Calculated properties

Within r2SCAN meta-GGA, Ba3Sc2Te2O12 in Pn-3m is found to have a static εr of 18.
Within r2SCAN meta-GGA, SrLaScZrO6 in No. 7 is found to have a static εr of 30.